Calculated properties

We ran optB88-vdW//rev-vdW-DF2 on H atom transfer from adsorbed N(CH3)2 to the Al-terminated Al3Ti(110) surface, leaving CH3NCH2* (remark: not checked against measurements) and found that its reaction energy (each species adsorbed separately) is 0.82 eV.
When an unsupported (001) nanosheet comprising 6 cationic layers of m-HfO2 (P21/c) (2×1 cell, bare, doped with 1 Ti for Hf per 53 Å² cell, dopants in the middle layers) is calculated with one-shot HSE06 on r2SCAN+rVV10 orbitals and geometries (remark: not checked against measurements), the solution energy (taking up rutile TiO2 and giving off monoclinic HfO2) is 0.328 eV per Ti.
We ran rev-vdW-DF2 on r2SCAN+rVV10 geometries on one Ar atom in non-crystalline SiO2 (remark: not checked against measurements; a learned potential made the glass) and found that its barrier to permeation (highest point of the easiest path through the glass, relative to the free gas, median over 5 cells) is 1.24 eV and its barrier to diffusion (highest point of the easiest path through the glass, relative to the lowest site, median over 5 cells) is 1.39 eV.
When B2H6 adsorbate on a clean TiSi2(001) substrate (C54 phase) (molecular adsorbate, areal density 0.64 nm⁻²) is calculated with optB88-vdW (remark: not checked against measurements; the thin slab distorts; the surface is metastable, as it has a lower form; at best metastable, as a reacted form is lower in r2SCAN+rVV10), the adsorption energy (negative if bound) is -0.67 eV.
We ran r²SCAN on Al at the Cu Σ3 (112)[1-10] symmetric tilt GB (fcc) (on the most open Cu site of the GB, 1 solute/0.63 nm²) (remark: this method missed its lab check) and found that its segregation energy from a substitutional site in bulk Cu (negative if bound) is -0.09 eV.
We ran r2SCAN on HSE06 geometries on interstitial C in alpha-Al2O3 (space group R-3c) (charge +1, spin 1/2, about C1 symmetry, nucleus: C with 2 O at 1.37 to 1.45 Å and 1 Al at 1.86 Å, part of the defect and with the most spin) (remark: this charge is never the stable one; in a test radical the isotropic part was over 25% off the all-electron value) and found that its isotropic ¹³C hyperfine coupling a is 220 MHz and its axial ¹³C hyperfine coupling b (A∥ = a + 2b) is 91.2 MHz.
When the exit-channel complex of the protolysis Rh(CH2CHCH2)3(g) + HCOOH(g) → Rh(CH2CHCH2)2(HCOO)(g) + CH3CHCH2(g) (multiplicity: singlet) is calculated with ωB97X-D3(BJ), the H-C distance (bond that the reaction forms) is 1.10 Å and the H-C Mayer bond order (bond that the reaction forms) is 0.96.
When the reaction of the HF2⁻ anion with SiH2F–GeH3 (model compound for SiGe) that cleaves the Si–Ge linkage in water (1 M etchant, 3 more waters treated explicitly, associative channel) is calculated with ωB97M-V/SMD//B3LYP-D4 (remark: this method missed its lab check; in ωB97M-V/SMD it lies below a neighboring minimum, so is no barrier from that side), the Gibbs energy of the fourth transition state relative to the separated reactants (2 H transfers, 25 °C) is 18.2 kJ/mol.